formula, case, theory, remark, transition level above valence band of orthorhombic Hf0.5Zr0.5O2 (+4/+2) [eV]
O vacancy with added 2 H near the interface of orthorhombic Hf0.5Zr0.5O2(100) on amorphous SiO2, depth into orthorhombic Hf0.5Zr0.5O2 from interface 1: 0.3 Å, TASK, one site in one model; the passivant doesn't stay bonded at the defect; the same calculation in HSE06 missed its lab check, 2.03